{"compound": "Zn in bcc Mo at the Σ = 3 symmetric tilt boundary, GB plane (111), rotation axis [1-10]", "system": "substituting on the most open Mo site, one solute atom per 0.69 nm²", "method": "r2SCAN meta-GGA", "remark": "this method missed its lab check", "segregation energy ΔE_seg from a bulk Mo substitutional site (negative if bound) [eV]": -0.50}
{"compound": "gas-phase formation of MoH(O)2I and SiH3SiH2I from MoO2I2 and Si2H6 via ligand exchange", "method": "transition-state theory with Eckart tunneling on CCSD(T)//ωB97X-D3(BJ)", "remark": "not checked against measurements; its basis overbinds saddles with such heavy atoms, so the barrier is probably too low", "log10(k_∞/cm³ molecule⁻¹ s⁻¹) at 100 °C": -30.4, "log10(k_∞/cm³ molecule⁻¹ s⁻¹) at 200 °C": -27.0, "log10(k_∞/cm³ molecule⁻¹ s⁻¹) at 300 °C": -24.8, "log10(k_∞/cm³ molecule⁻¹ s⁻¹) at 400 °C": -23.3}
{"compound": "Ca2ZrO4", "space_group": "Pbca", "method": "r²SCAN+rVV10 with PBEsol's Born charges and ε∞", "static dielectric constant (at 0 K)": 20.1}
{"compound": "a-InGaZnO4 with 6.9 OH/nm²", "system": "reaction O-H* + SiH3(NiPr2) → O-SiH3* + HNiPr2 (first ligand exchange), 1.16 nm² cell", "method": "ωB97M-V//r²SCAN+rVV10", "remark": "not checked against measurements; one patch of a glass that a learned potential made; the by-product is still bonded", "product-complex energy relative to the separated reactants (products adsorbed, not yet desorbed) [eV]": -1.21, "desorption energy of the gaseous product [eV]": 0.43}